Simulation summary

Ti5Co4Al(110) slab (space group P4/mmm, no. 123), 4.1 Å film
functional: DFT (PBEsol)
magnetic moment per atom: 0.00 μB per atom

Ca3Pt7Zn2 (space group C2/m, no. 12), Cd dopant on a Zn site, 1 in 6
functional: HSE06 hybrid DFT
remark: doubtful: it includes the strain energy of another functional's geometry
substitution energy E_sub: 0.85 eV

Re3P4 (space group P-1, no. 2), neutral vacancy on the P sublattice (next to 5 Re), 35-atom cell
functional: r2SCAN+SOC
DOS within ~0.4 eV of EF: 0.412 states/eV per atom

ordered FeSi0.5Ge0.5 (space group P4/mmm, no. 123)
functional: rMS-RPBEl
remark: doubtful
DOS within ~0.4 eV of EF: 0.296 states/eV per atom

ordered Ba1.5Ca0.5AuO2Cl (space group Pm, no. 6)
functional: DFT (PBEsol)
remark: doubtful
hole eff. mass (directional harmonic avg.): 4.055 m_0

MgY2ScC (space group P4/mmm, no. 123), neutral vacancy on the C sublattice, 30-atom cell
functional: DFT (PBEsol)
DOS within ~0.4 eV of EF: 0.921 states/eV per atom

Mg5Rh4Pd(110) slab (space group P4/mmm, no. 123), 8.8 Å film
functional: r2SCAN+rVV10
remark: doubtful
DOS within ~0.2 eV of EF: 0.507 states/eV per atom

CdHg2S2Se (space group Cmc2_1, no. 36)
functional: HSE06 hybrid DFT
calculated largest gap near EF: 0.803 eV
calculated energy gap between occupied and unoccupied states: 0.803 eV

LuPd2Si(100) slab (space group Pnma, no. 62), 10.7 Å film
functional: r2SCAN meta-GGA
DOS within ~0.2 eV of EF: 0.483 states/eV per atom

Y5AgIn4 (space group P4/mmm, no. 123), Cd dopant on an In site (14-fold site), 1 in 16
functional: DFT-LDA
remark: doubtful: it includes the strain energy of another functional's geometry
substitution energy E_sub: 0.39 eV

TiPt5P (space group P4/mmm, no. 123)
functional: revTPSS
calculated E_gap: 0.00 eV

Hf6CuTe2 (space group P-62m)
functional: r2SCAN meta-GGA
V/N: 20.6 Å³/atom